Computed values

1. fluorine-terminated m-HfO$_{2}$(001) with a bridging F density of 7.6 nm⁻², C atom (bonded to 3 H and C; one of 2 alike) of intact adsorbed iPrOH, adsorption density 0.95 nm⁻²: r2SCAN on r2SCAN+rVV10 geometries (remark: one of several forms of this termination; the surface is metastable, as it has a lower form) Bader charge on C in the ground state 0.09 e, C Bader charge (core-hole state, incl. hole charge) -1.08 e, number of electrons gained by the adsorbate on core-hole formation from Bader analysis, which overestimates the charge transfer 0.08, initial-state ΔBE(C 1s) range across like atoms (max − min) 0.26 eV